Within PBE0-D3(BJ), the gas-phase reaction Ti(SiH3)(OMe)3 → Ti(SiH3)(OMe)2 + OMe (remark: not checked against measurements) is found to have a BDE at 298 K of 406.7 kJ/mol and a ΔS(298 K, 1 bar) for the reaction of 185 J/(mol K).

Zr–O bond cleavage in Zr(OH)2F-OZr(OH)3 (a cluster model of ZrO2) by H2O2 in aqueous solution with the reagent's O–O bond left intact (3 additional explicit water molecules, 1 M etchant, pathway in which the metal first binds the incoming group) was studied in PBE0-D3(BJ)/SMD//B3LYP-D4 (remark: this method missed its lab check; no saddle was found, so a constrained structure stands in for it; includes the metal's uptake of water; the metal may hold too few waters; forms with a further bridge, which can be much lower, were left out), where its ΔG_TS1 relative to the sum of the isolated reactants (Zr–O bond making, T = 25 °C) equals -22.0 kJ/mol.

Within LAK on r2SCAN geometries, an In atom (neighbours O at 2.00, 2.07, 2.11, 2.23 and 2.24 Å; nearest metal In at 3.18 Å; 3.2 Å from the defect) at interstitial H (charge 0; as H on metal; nearest metals Zn at 1.7 Å, Zn at 1.8 Å, Zn at 2.8 Å, Zn at 2.9 Å and In at 2.9 Å) in amorphous InZnO_x (In/Zn = 1/3) (remark: a learned potential made the glass; the structure isn't a minimum in HSE06; the isotropic part lacks core polarization; this form is never the stable one in HSE06) is found to have a Fermi contact term for ¹¹⁵In of -29.7 MHz, a smallest-magnitude principal value of the ¹¹⁵In hyperfine tensor of -28.5 MHz, a principal hyperfine parameter Aii of ¹¹⁵In (second largest in magnitude) of -29.2 MHz and a principal value of A(¹¹⁵In) with the largest magnitude of -31.5 MHz.

Within r2SCAN+rVV10, the reaction PH3 → PH2* + H* (opening one of the surface's Si-Si bonds) on Si(110) slab with one H adsorbed on each Si atom of the top layer (surface cell area 1.25 nm²) is found to have a P–Si separation at the saddle point for the bond that forms of 2.25 Å, a H–Si separation at the saddle point for the bond that forms of 2.18 Å, a dTS(P–H) of the bond cleaved in the reaction of 1.48 Å, a Si-Si distance at the transition state, for a bond that the reaction breaks of 3.80 Å, a TS imaginary frequency (lower bound) of 371 cm^-1 and a ZPE correction to the transition-state energy, relative to the separated reactants of 0.00 eV.

The point defect As_i in alpha-N4Si3 was studied in r2SCAN with HSE06 band edges (remark: a lower state may be missing; a further charge may be stable), where its highest thermodynamically stable charge state equals 3 e and its lowest thermodynamically stable charge state equals -3 e.

Within transition-state theory on r2SCAN+rVV10, RuO4 adsorbed on a full inhibitor layer of pivalic acid (bound by tBuCOOH → C5H9O2* + ½ H2; 3.4 per nm²), less one molecule per cell, on clean Cu(111) surface (surface cell area 1.48 nm²) (remark: not checked against measurements; the inhibitors move aside, over an unknown barrier; with estimated vibrations) is found to have an Arrhenius activation energy of molecular desorption at 250 °C of 4.08 eV, a base-10 logarithm of the Arrhenius A factor for non-dissociative desorption in s⁻¹ at 250 °C of 17.0, a log10[k_des,mol (s⁻¹)] at 150 °C of -31.6, a log10[k_des,mol (s⁻¹)] at 250 °C of -22.3 and a log10[k_des,mol (s⁻¹)] at 350 °C of -16.0.

Within r2SCAN-D4//ωB97X-D3(BJ), the gas-phase dissociative electron attachment e⁻ + ZnH(OtBu) → ZnH + OtBu⁻ (remark: not checked against measurements) is found to have a thermochemical reaction threshold ΔE(0 K) of 1.94 eV.

H3PO4(aq) + GaCl2(SbH2)(H2O)(aq) → P(O)(OH)2(OGaCl2(H2O))(aq) + SbH3(aq) (1 molar in pure water, molecules treated as undissociated, explicit solvent omitted) was studied in ωB97M-V/SMD//B3LYP-D4 (remark: checked against only a few measurements), where its G(products) − G(reactants) at 25 °C equals -20.2 kJ/mol and its reaction energy (electronic, no ZPE or thermal corrections) equals -21.8 kJ/mol.

Within r2SCAN+rVV10, an m-Hf0.5Zr0.5O2 (-111) slab in vacuum (P21/c, 5 cation layers) (Hf planes alternating with Zr planes, HF coverage: 1 per 44 Å² cell on each face) (remark: not checked against measurements; sensitive to the arrangement of H) is found to have a mean bond length of F bound to 1 cation (at the face with the higher vacuum level) of 2.03 Å, a mean Bader charge of F bound to 1 cation (at the face with the higher vacuum level) of -0.78 e, a ⟨M–O⟩ bond length of 3-coordinated O at the higher-vacuum-level termination of 2.13 Å, a mean Bader charge on O atoms coordinated to 3 cations on the higher-vacuum-level face of -1.32 e, a ⟨M–O⟩ bond length of 4-coordinated O at the higher-vacuum-level termination of 2.18 Å and a mean Bader charge on O atoms coordinated to 4 cations on the higher-vacuum-level face of -1.35 e.

Within rev-vdW-DF2, the band of the Hf-O stretch of OH bonded to two Hf (mixed with the skeletal bend at Hf bonded to three Cl and three O; one mode per cell) at the reacting site after the step O-H* + HfCl4 → O-HfCl3* + HCl on OH-covered monoclinic HfO2(-111) (2.3 terminal OH nm⁻², 2.3 bridging OH nm⁻²) (1.3 nm² surface cell) (remark: not checked against measurements; the product may have lower forms; less sure, as it couples to atoms that were held) is found to have an IR intensity per cell with the field normal to the surface of 6.0 km/mol.

the gas-phase dissociative ionization e⁻ + GeH2(NMe3) → GeH2 + NMe3⁺ + 2 e⁻ was studied in CCSD(T)//ωB97X-D3(BJ) (remark: not checked against measurements), where its thermochemical reaction threshold ΔE(0 K) equals 9.06 eV.

interstitial N at the Σ7 (321)[-111] symmetric tilt grain boundary in CsCl-type RuAl (number of solute atoms per unit GB area = 3.0 nm⁻²) was studied in PBEsol + Landauer transport (remark: the same calculation in r2SCAN missed its lab check on pure metals' clean boundaries; may not be converged), where its solute-induced increase in specific grain boundary resistance equals 0.17 fΩ m², its AR equals 1.24 fΩ m², its ⟨R⟩, average electron reflection probability equals 63.0 % and its Landauer conductance divided by cross-sectional area equals 0.5071 ×10¹⁵ S/m².